Computed values

[GGA-PBEsol] rhombohedral TiSn3S8 in R-3m, +0.75% biaxial strain in the (0001) plane: computed band gap = 0.44 eV